| crystal | space group | system | theory | remark | result |
|---|---|---|---|---|---|
| bare Si(100), with buckled dimers (p(2×2)) | - | band of the antisymmetric Si-C stretch of CH3 bonded to Si (mixed with the rock of CH3 bonded to Si; one mode per cell) at the reacting site after the step SiMe3(NMe2) → SiMe3* + NMe2*, 1.2 nm² cell | DFT (PBEsol) | the product may have lower forms | mean internuclear distance r of the bonds taking part in the stretch 1.880 Å |
| gas-phase reaction GeH3(OMe) → GeH2(OMe) + H | - | - | a collision-limit estimate on r²SCAN-D4//PBE0-D3(BJ) | not checked against measurements | maximum possible log10 k∞ at 200 °C, k∞ in s⁻¹ -19.7; maximum possible log10 k∞ at 300 °C, k∞ in s⁻¹ -13.3; maximum possible log10 k∞ at 400 °C, k∞ in s⁻¹ -8.7 |
| V_O near the interfaces of a Hf₀.₅Zr₀.₅O₂/SiO₂ bilayer on Si(001) | - | 0.4 Å into the amorphous SiO2 from interface 3, the second interface of SiO2 with Hf0.5Zr0.5O2, at a site bonded to 1 Hf + 1 Si + 1 Zr | hybrid DFT (HSE06) | one site in one model; a metastable level; not converged with the cell's size; this method missed its lab check | defect level (+2/+1) above EV of silicon 0.87 eV; CTL (+2/+1) depth below the Si CBM 0.26 eV; E(+2/+1) − EV, with EV of amorphous Hf₀.₅Zr₀.₅O₂ 4.16 eV; thermodynamic transition level (+2/+1), energy below the conduction band minimum of amorphous Hf₀.₅Zr₀.₅O₂ 1.15 eV; E(+2/+1) − EV, with EV of amorphous SiO₂ 4.72 eV; thermodynamic transition level (+2/+1), energy below the conduction band minimum of amorphous SiO₂ 2.75 eV |
| Ru(PF₂)(PF₃)₂* fragmentation step giving Ru(PF₃)₂* + PF₂* on an Ru(0001) slab | - | - | r²SCAN+rVV10//rev-vdW-DF2 | this method puts whole depositions too far uphill | energy of reaction with all species adsorbed separately 0.08 eV |
| nitrogen incorporated in place of oxygen in an amorphous InGaZnO₄ network quenched at 3 kelvin per picosecond | - | O site coordinated by one Ga (1.85 Å), one Zn (1.96 Å) and two In (2.16, 2.38 Å) in the pristine host | HISS | a learned potential made the glass; not checked against measurements, and a related check on crystals missed; a single hole may be bound too weakly; one site in one model | (+/0) thermodynamic transition level below the conduction band edge 1.15 eV; (0/-) thermodynamic transition level below the conduction band edge 2.25 eV; (+/0) thermodynamic transition level above the valence band edge 2.35 eV; (0/-) thermodynamic transition level above the valence band edge 1.24 eV |
| amorphous Si3N4 with 4.3 NH2 and 4.3 NH per nm² | - | tetraisopropoxohafnium adsorbed on a full inhibitor layer of acetic acid (bound by AcOH + NH2* → C2H3O2* + NH3; 4.3 per nm²), less one molecule per cell,, 1.16 nm² cell, gas at 10 Pa | transition-state theory on HSE06-D3(BJ)//r²SCAN+rVV10 | not checked against measurements; crowded by its periodic images; one patch of a glass that a learned potential made; the slab has a lower form; with estimated vibrations | log₁₀ of the equilibrium fractional surface coverage of the undissociated molecule at 250 °C, reactions excluded -7.1 |
| adlayer of N(CH₃)₂ on the Si-terminated (110) surface of Mo₃Si | - | periodic surface cell of 1.35 square nanometres | rev-vdW-DF2 | not checked against measurements | integral formation energy per adsorbate at 0.7 nm⁻² coverage, vs. CH₄(g), NH₃(g) and H₂(g) 0.97 eV; integral formation energy per adsorbate at 1.5 nm⁻² coverage, vs. CH₄(g), NH₃(g) and H₂(g) 0.97 eV; integral formation energy per adsorbate at 2.2 nm⁻² coverage, vs. CH₄(g), NH₃(g) and H₂(g) 0.98 eV; integral formation energy per adsorbate at 3.0 nm⁻² coverage, vs. CH₄(g), NH₃(g) and H₂(g) 0.97 eV; integral formation energy per adsorbate at 3.7 nm⁻² coverage, vs. CH₄(g), NH₃(g) and H₂(g) 1.11 eV; integral formation energy per adsorbate at 4.4 nm⁻² coverage, vs. CH₄(g), NH₃(g) and H₂(g) 1.21 eV |
| gaseous TaCl2(OEt) | - | name: dichloro(ethoxo)tantalum | ωB97X-D3(BJ) | - | q_Hirshfeld(Ta) 0.38 e; Hirshfeld net atomic charge on each chlorine -0.17 e; Hirshfeld charge on the ethoxy ligand -0.05 e |
| TaN (tantalum nitride) | P6̄m2, no. 187 | interstitial hydrogen diffusion, over-barrier hopping only, along [001], where transport is fastest, 1 bar H₂ atmosphere, treated as an ideal dilute solution without compound formation | PBEsol + harmonic transition-state theory on rescaled r²SCAN geometries and vibrations | not checked against measurements | base-10 logarithm of the permeability in atoms per meter per second at 100 °C -12.6; base-10 logarithm of the permeability in atoms per meter per second at 400 °C 1.8; base-10 logarithm of the permeability in atoms per meter per second at 800 °C 8.5 |
| the reaction AlH(N(CH3)2)* → Al(N(CH3)2)* + H* on Al-terminated Al3Ta(110) | - | - | r²SCAN+rVV10//rev-vdW-DF2 | the same calculation in rev-vdW-DF2 missed its lab check; the top lies below the separated reactants or products | transition-state energy relative to the adsorbed reactant 0.83 eV |
| CoAl (cobalt aluminide) | Pm3̄m, no. 221 | freestanding 0.8 nm thick membrane with (110) surface orientation, made, thickness: 4 atomic layers, top-side adsorbate: ordered N at 8.9 atoms/nm², temperature: 300 K, transport direction: [001] | r²SCAN on rescaled PBEsol geometries | not checked against measurements | conductance per unit width in the ballistic limit 5.71 G₀/nm; conductance per unit cross-section in the ballistic limit 0.555 ×10¹⁵ S/m²; ballistic G/A as a fraction of the bulk value 1.33; electrical conductivity normalized to the bulk value for the same constant relaxation time 0.734; ballistic conductance relative to the clean film along the same crystal direction 0.630 |
| clean (100) surface of TiN | - | reaction RuCp2 → C10H9Ru* + H* (by C-H scission, on the surface's metal atoms; RuCp2 = bis(cyclopentadienyl)ruthenium) at a full inhibitor layer of acetic acid (bound by AcOH → C2H3O2* + ½ H2; 5.6 per nm²), supercell area 1.78 nm², p_gas = 10 Pa | transition-state theory on rev-vdW-DF2//r²SCAN+rVV10 | not checked against measurements; from a constrained structure, not a true saddle; the final products' energy is unknown; with estimated vibrations | log10 of the net rate per site in s⁻¹ at 150 °C, for this reaction in the absence of competing ones -55.1; log10 of the net rate per site in s⁻¹ at 250 °C, for this reaction in the absence of competing ones -44.5; log10 of the net rate per site in s⁻¹ at 350 °C, for this reaction in the absence of competing ones -37.3 |
| monoclinic HfO₂(001) film on an amorphous SiO₂ substrate | - | interstitial H (charge -1; 4.5 Å into the monoclinic HfO2 from the interface; nearest its centre are H at 0.0 Å, Hf at 2.0 Å and Hf at 2.1 Å) in a stack | PBEsol on HSE06 geometries | atoms' shifts narrowly missed their lab check; one small model of the interface | defect-induced chemical shift of the oxygen 1s binding energy (initial state, one atom, lower-valued of 2 environments at 2.5 Å from the defect centre) -0.26 eV; change in O 1s binding energy on introducing the defect (initial-state model, single atom, higher in value of 2 kinds of site 2.5 Å from the defect centre) -0.15 eV; defect-induced O 1s BE shift in the initial-state approximation (one atom, 2.6 Å from the defect center) -0.18 eV; defect-induced O 1s BE shift in the initial-state approximation (one atom, 3.1 Å from the defect center) -0.16 eV; defect-induced Hf 4f XPS binding energy shift in the initial-state approximation, averaged over 2 atoms located 3.1 Å from the center of the defect -0.17 eV; defect-induced Hf 4f BE shift in the initial-state approximation (one atom, 3.2 Å from the defect center) -0.15 eV |
| the reaction CH2NH* → CHNH* + H* on Al-terminated RuAl(100) | - | - | rev-vdW-DF2 | this method missed its lab check | transition-state energy relative to the adsorbed reactant 0.62 eV; ETS − E(gas-phase reactant) -1.13 eV |
| gas-phase reaction TaCl4(acac) → TaCl3(acac) + Cl | - | acac: acetylacetonato | a collision-limit estimate on PBE0-D3(BJ) | not checked against measurements | maximum possible log10 k∞ at 200 °C, k∞ in s⁻¹ -22.0; maximum possible log10 k∞ at 300 °C, k∞ in s⁻¹ -15.1; maximum possible log10 k∞ at 400 °C, k∞ in s⁻¹ -10.3 |
| the aqueous cleavage of the Ge-H bond of GeH3-H by HF2⁻ | - | 3 further explicit waters, etchant at 1 mol/L, direct path with no adduct | ωB97M-V/SMD//B3LYP-D4 | this method missed its lab check | electronic energy ΔE of the prereaction complex referenced to the free reactants -12.9 kJ mol⁻¹; electronic energy of the transition state relative to the separated reactants (Ge-F forms, Ge-H breaks and H transfer) 87.6 kJ/mol; product complex (PC) electronic energy relative to infinitely separated reactants -19.7 kJ mol⁻¹ |
| reaction IrO(MeCp)* → IrO* + (MeCp)* on Ir(211) | - | - | harmonic transition-state theory on optB88-vdW//rev-vdW-DF2 | the same calculation in rev-vdW-DF2 missed its lab check on barriers | log10 of the forward rate constant in s⁻¹ at 200 °C 10.6; log10 of the forward rate constant in s⁻¹ at 300 °C 11.0; log10 of the forward rate constant in s⁻¹ at 400 °C 11.3; log₁₀(k_−1/s⁻¹), reverse step, per site with θ = 1 for each reacting adsorbate, T = 300 °C 1.8 |
| aqueous [Hf(C6H4O2)(OH)2(H2O)2] | - | distorted octahedral, singlet, ligand bound by 2 phenolic O; ligand, in any protonation state: catecholate | B3LYP-D4/C-PCM with no outer waters | - | shortest bond length from Hf to the ligand's phenolic O 2.082 Å; longest bond length from Hf to the ligand's phenolic O 2.112 Å; shortest Hf–OH bond length 2.004 Å; length of the longest hafnium–hydroxide bond 2.009 Å; shortest Hf–Ow bond distance 2.273 Å; longest Hf–OH2 bond length 2.315 Å |
| the product complex of the gas-phase silylation Rh(C2H4)2(acac) + Si2H6 → Rh(C2H4)2(SiH3) + SiH3OC(CH3)(CHC(CH3)(O)) | - | singlet; acac: acetylacetonate | ωB97X-D3(BJ) | - | S − S(separated reactants) at 298 K and 1 bar -170.6 J/(mol K); length of the additional Rh-Si bond between the two reactants 2.23 Å; Mayer bond order of the additional Rh–Si bond between the two reactants 0.76; d(Rh–H) of the shorter extra bond linking the two reactants 1.66 Å; Mayer BO (Rh-H, shorter additional reactant–reactant bond) 0.40; r(Rh-H) for the longer additional inter-reactant bond 1.84 Å |
| NH* + * → H* + N* on Mo(321), with * a surface site | - | - | RPBE//rev-vdW-DF2 | not checked against measurements | energy of reaction with all species adsorbed separately -0.29 eV |
| diamond-cubic Ge | Fd-3m | interstitial Ge, at the measured lattice, charge +1, spin 1/2, about Cs symmetry, nucleus: Ge with 5 Ge at 2.41 to 2.82 Å, 5.13 Å from the atom with the most spin | r²SCAN on HSE06 geometries | this charge is never the stable one | net spin within the atom's Voronoi cell 0.040 electrons |
| gaseous CoCp(CO)(NH3)⁻ | - | doublet, in loosely held pieces, anion of: ammine(carbonyl)(cyclopentadienyl)cobalt | ωB97X-D3(BJ) | - | minimum interatomic separation between Co and C 1.687 Å; Co–N interatomic distance 3.766 Å |
| the gas-phase dissociative electron attachment e⁻ + GaH2(OiPr) → GaH2⁻ + OiPr | - | - | r²SCAN-D4//ωB97X-D3(BJ) | not checked against measurements | reaction threshold energy from thermochemistry at 0 K 2.78 eV |
| tetragonal (P42/nmc) HfO2 with Ba on 3.12% of the cation sites and compensating vacancies on 1.56% of the O sites | - | clamped to the polar phase's (001) plane at +1% biaxial strain, in its own lowest orientation, one quasi-random Hf31BaO63 cell | r²SCAN+rVV10 | this method missed its lab check; the tetragonal cell is distorted, and is tetragonal only on average | relative energy with respect to the ferroelectric Pca2_1 film 79.6 meV per formula unit |
| clean NiSi(010) with adsorbed HBr, face indexed in Pnma with b the shortest axis | - | associative (non-dissociative) adsorption at 0.89 nm⁻² | vdW-DF2 | not checked against measurements; the thin slab distorts; the surface is metastable, as it has a lower form; at best metastable, as a reacted form is lower in r2SCAN+rVV10 | E_ads (negative for stable adsorption) -0.19 eV |
| gas-phase reaction ScBr₃ + CH₃OH → Sc(CH₃O)Br₂ + HBr | - | - | collision-limit rate theory on ωB97M-V//ωB97X-D3(BJ) | this method missed its lab check on rates; no saddle was found, and the real rate may be far lower; the pair may be trapped as a complex | log10 per-collision reaction probability (upper bound, 100 °C, high-pressure limit) -0.8; log10 per-collision reaction probability (upper bound, 200 °C, high-pressure limit) -0.7; log10 per-collision reaction probability (upper bound, 300 °C, high-pressure limit) -0.6; log10 per-collision reaction probability (upper bound, 400 °C, high-pressure limit) -0.6 |
| Ag (silver) | Fm3̄m, no. 225 | Cl adatom on the (111) surface, unreconstructed stepped (332) slab, type-B close-packed step edge with a triangular microfacet, terraces 13.2 Å across, 8.6 Å of step per Cl atom | RPBE on rescaled PBEsol geometries | not checked against measurements | step-edge binding energy Eb (most favourable terrace site to most favourable step site, positive for attraction to the step) 0.21 eV; step energy change Δβ per unit length (Cl moved from terrace to step) -23 meV/Å; log₁₀(θ_step/θ_terrace) for the most favorable step and terrace sites in the dilute Boltzmann limit at 25 °C 3.5; log₁₀(θ_step/θ_terrace) for the most favorable step and terrace sites in the dilute Boltzmann limit at 200 °C 2.2; log₁₀(θ_step/θ_terrace) for the most favorable step and terrace sites in the dilute Boltzmann limit at 400 °C 1.5 |
| Ti₆Ge₅ | Ibam, no. 72 | r2SCAN-relaxed structure, c < a < b | DFT (r2SCAN) | - | specific Sharvin conductance, (111) plane 0.405 ×10¹⁵ S/m² |
| NiF₃ (nickel trifluoride) | R3̄, no. 148 | - | RPBE//rev-vdW-DF2 | open d shells are described poorly without a U; on a k-mesh that can miss the band edges | calculated band gap Eg 0.43 eV |
| a single Cu adatom at an A step (with a square microfacet) of Co(0001) | - | - | transition-state theory on r²SCAN+rVV10 with RPBE's prefactor | this method missed its lab check on barriers; the prefactor is assumed, and may be tenfold off | single-path rate of adatom descent at the step via atomic exchange at 25 °C 930000 s⁻¹; single-path rate of adatom descent at the step via atomic exchange at 100 °C 1.7e+07 s⁻¹; single-path rate of adatom descent at the step via atomic exchange at 250 °C 4.5e+08 s⁻¹; single-path rate of adatom descent at the step via atomic exchange at 400 °C 2.8e+09 s⁻¹ |
| aqueous reaction between Si(OH)₃(OB(OH)₂) and H₃PO₄ that yields P(O)(OH)₂(OB(OH)₂) plus Si(OH)₄ | - | 1 M undissociated species in pure water, implicit solvent only | r²SCAN-D4/SMD//B3LYP-D4 | checked against only a few measurements | Gibbs free energy change for the reaction at 25 °C 7.4 kJ mol⁻¹ |
| gas-phase reaction W(CO)5(py) → W(CO)5 + pyridine | - | py: pyridine | ωB97M(2)//PBE0-D3(BJ) | this method missed its lab check | bond dissociation enthalpy, ΔH_298 168.8 kJ mol⁻¹ |